DFT results

[r2SCAN meta-GGA] Hf4BN3 in R-3m, #166: G = 163 GPa, Young's modulus = 401 GPa
[r2SCAN meta-GGA] anti-ThCr2Si2-type La2BiO2: G = 31 GPa, Young's modulus = 81 GPa